Simulation summary

## Y2Pt (Pnma)
r2SCAN meta-GGA results
volume: 25 A^3/atom